Calculated properties

dinickel orthosilicate spinel, Na replacing Ni (Na_Ni), substitution level 1/16 by DFT (r2SCAN) (remark: doubtful: the moment doesn't fit the electron count, so bands are partly filled on this k-mesh) -> net spin moment of the cell 29.1 μB, largest spin moment on one atom 1.662 μB
CaSe4Y2 in P2/m, monoclinic, Sb replacing Se (Sb_Se) (4-fold site), substitution level 1/16 by DFT-LDA (remark: doubtful: the moment doesn't fit the electron count, so bands are partly filled on this k-mesh) -> net spin moment of the cell 0.872 μB, largest spin moment on one atom 0.209 μB
LiBaOH in P4/nmm, neutral O vacancy, 32-atom cell by r²SCAN+D3(BJ) -> net spin moment of the cell 0.000 μB, largest spin moment on one atom 0.000 μB
cubic double perovskite Ba2O6UZn, Os replacing U (Os_U), substitution level 1/4 by DFT (r2SCAN) -> net spin moment of the cell 2 μB, largest spin moment on one atom 0.892 μB
SSeSn in R3m, rhombohedral, neutral S vacancy (V_S) (site 1 of 2), 24 atoms/cell by r²SCAN+D3(BJ) -> net spin moment of the cell 0.000 μB, largest spin moment on one atom 0.000 μB
RbAuI4O12 in C2, neutral I vacancy (site 2 of 2), 36-atom cell by r²SCAN+D3(BJ)-ATM (remark: doubtful: the cell isn't fully relaxed) -> net spin moment of the cell 1 μB, largest spin moment on one atom 0.320 μB
wolframite-type zinc tungsten oxide, Lu replacing W (Lu_W), substitution level 1/4 by r²SCAN+D3(BJ) -> net spin moment of the cell 3 μB, largest spin moment on one atom 0.756 μB
Y2Tl2SSe3 in P3m1, neutral Y vacancy (next to 6 Se), 32-atom cell by DFT-LDA (remark: doubtful) -> net spin moment of the cell 0.000 μB, largest spin moment on one atom 0.000 μB
Al6As5Sb in R3, rhombohedral, neutral As vacancy (V_As) (site 3 of 3), 48 atoms/cell by DFT (PBEsol) (remark: doubtful: the moment doesn't fit the electron count, so bands are partly filled on this k-mesh) -> net spin moment of the cell 0.749 μB, largest spin moment on one atom 0.034 μB
Cu2MnSe4Si in I-42m, tetragonal, Sb replacing Si (Sb_Si), substitution level 1/4 by DFT (PBEsol) -> net spin moment of the cell 19 μB, largest spin moment on one atom 4.137 μB
Li2HgBr4 in I-42m, neutral Li-on-Hg antisite, 35-atom cell by DFT (r2SCAN) -> net spin moment of the cell 1 μB, largest spin moment on one atom 0.134 μB
chalcopyrite zinc silicon diarsenide, Nb replacing Zn (Nb_Zn), substitution level 1/10 by BEEF-vdW -> net spin moment of the cell 1.073 μB, largest spin moment on one atom 0.663 μB
Ga8P3As5 in R3m, neutral As vacancy (site 1 of 5), 48-atom cell by r²SCAN+D3(BJ) (remark: doubtful) -> net spin moment of the cell 1 μB, largest spin moment on one atom 0.117 μB
rutile iridium(IV) oxide, Re replacing Ir (Re_Ir), substitution level 1/8 by rMS-RPBEl (remark: doubtful) -> net spin moment of the cell 0.490 μB
FIrS, Pb replacing Ir (Pb_Ir) in a sheet, substitution level 1/12 by DFT-LDA -> net spin moment of the cell 0.976 μB, largest spin moment on one atom 0.078 μB
potassium magnesium trichloride in P4/mbm, tetragonal, neutral Cl vacancy (V_Cl) (2-fold site), 40 atoms/cell by DFT (r2SCAN) -> net spin moment of the cell 1 μB, largest spin moment on one atom 0.059 μB
Au3C6KN6Ni in P312, trigonal, neutral H at an interstitial site (H_i), 34 atoms/cell by vdW-DF2 -> net spin moment of the cell 3 μB, largest spin moment on one atom 1.572 μB
CaCd2Cs2S4 in C2/m, monoclinic, neutral Cd vacancy (V_Cd), 36 atoms/cell by r²SCAN+rVV10 (remark: doubtful: the moment doesn't fit the electron count, so bands are partly filled on this k-mesh) -> net spin moment of the cell 1.435 μB, largest spin moment on one atom 0.674 μB
magnesium dicarbide in P42/mnm, tetragonal, Au replacing Mg (Au_Mg), substitution level 1/16 by DFT-LDA -> net spin moment of the cell 0.994 μB, largest spin moment on one atom 0.394 μB
cotunnite hafnium(IV) oxide, Ca replacing Hf (Ca_Hf), substitution level 1/16 by RS-DDH -> net spin moment of the cell 2 μB
Ca3SbBr3 in Pm-3m, Sn substituting for Sb, 1 in 4 by DFT (PBEsol) (remark: doubtful: the moment doesn't fit the electron count, so bands are partly filled on this k-mesh) -> net spin moment of the cell 0.778 μB, largest spin moment on one atom 0.232 μB
Br6In2Pb in R3, rhombohedral, Zn replacing In (Zn_In) (site 1 of 2), substitution level 1/8 by DFT-LDA -> net spin moment of the cell 1 μB, largest spin moment on one atom 0.127 μB
LuPO4 in I41/a, Ba substituting for Lu, 1 in 4 by r²SCAN+D3(BJ)-ATM -> net spin moment of the cell 1 μB, largest spin moment on one atom 0.275 μB
FrRb2TaTe4 in I-42m, tetragonal, neutral Ta vacancy (V_Ta), 32 atoms/cell by DFT (PBEsol) -> net spin moment of the cell 3 μB, largest spin moment on one atom 0.443 μB
orthorhombic calcium zirconium trioxide in Pnma, orthorhombic, As replacing O (As_O) (4-fold site), substitution level 1/24 by DFT (PBEsol) -> net spin moment of the cell 1 μB, largest spin moment on one atom 0.325 μB
Al2Se4Te in I4/m, tetragonal, P replacing Se (P_Se), substitution level 1/16 by DFT (r2SCAN) -> net spin moment of the cell 0.994 μB, largest spin moment on one atom 0.245 μB
Ga5NbSe9 in P1, triclinic, far configuration by r²SCAN+D3(BJ) -> net spin moment of the cell 4 μB, largest spin moment on one atom 1.234 μB
InGa4NAs4 in Cm, neutral Ga vacancy (site 3 of 4), 30-atom cell by r²SCAN+D3(BJ) (remark: doubtful: the moment doesn't fit the electron count, so bands are partly filled on this k-mesh) -> net spin moment of the cell 0.524 μB, largest spin moment on one atom 0.082 μB
B3 beryllium selenide, Bi replacing Be (Bi_Be), substitution level 1/27 by OFR2 (remark: doubtful) -> net spin moment of the cell 0.250 μB, largest spin moment on one atom 0.064 μB
La3NbO7 in C2221, orthorhombic, Sr replacing La (Sr_La) (6-fold site), 16.7% Sr substitution by TASK -> net spin moment of the cell 0.999 μB, largest spin moment on one atom 0.175 μB
TaNbO5 in Cc, neutral H interstitial, 28-atom cell by MVS -> net spin moment of the cell 1 μB, largest spin moment on one atom 0.625 μB
PdS4Sn in C2/m, monoclinic, P replacing S (P_S) (next to 1 Pd and 2 Sn), substitution level 1/36 by sX-LDA (remark: doubtful) -> net spin moment of the cell 1 μB